Calculated properties

## Ba3ScMn2O9 in P-3m1
DFT-r2SCAN results
formation energy from the elements: -2.8 eV atom⁻¹

## tetragonal RuLuCa₂O₆ in P4/mmm, tetragonal
vdW-DF2 results
remark: doubtful: it includes the strain energy of another functional's geometry
formation energy from the elements: -2.5 eV atom⁻¹

## Ca4Pd3PtZn2 in C2
r2SCAN+rVV10 results
formation energy from the elements: -0.7 eV atom⁻¹

## orthorhombic CFN in Imm2, orthorhombic
DFT (LDA) results
remark: doubtful
formation energy from the elements: -0.1 eV atom⁻¹